Calculated properties

With DFT-r2SCAN, we obtain for triclinic Li3Hg2In3Se3S5 [P1] an average volume per atom of 24.8 A^3/atom. Calculations on tetragonal Fe2PtAl3 [P4/mmm] with DFT-r2SCAN yield an average volume per atom of 12.3 A^3/atom.